DFT results

* gamma''-NbNi3 (I4/mmm): PBEsol mass density 9.383 g/cm3, average nearest-neighbor distance 2.538 angstrom, a-axis length 3.590 angstrom, c lattice constant 7.388 angstrom, ⟨dNN⟩ (Nb site, 12-fold coordination) 2.563 angstrom [observed: a = 3.62, c = 7.41 Å (D022)]